Calculated properties

a-InGaZnO4, O atom (of those within 4 Å) whose 1s level changes most at an O vacancy (charge +2) by HSE06 on r2SCAN geometries (remark: such values missed their lab check; a learned potential made the glass; some sites include a lasting rearrangement of the glass) => average absolute ¹⁷O quadrupole coupling constant C_Q for 64 sites 3.84 MHz, lowest absolute value of C_Q(¹⁷O) across 64 sites 1.01 MHz, maximum magnitude of the ¹⁷O quadrupolar coupling constant C_Q over 64 sites 7.15 MHz, SD (1σ) of abs(C_Q) for ¹⁷O over 64 sites 1.47 MHz, ¹⁷O NMR quadrupolar coupling magnitude abs(C_Q), averaged over the 3 sites with 2 O–Ga and 2 O–Zn bonds each 3.32 MHz, ¹⁷O NMR quadrupolar coupling magnitude abs(C_Q), averaged over the 4 sites with 2 O–In and 1 O–Ga bonds each 4.93 MHz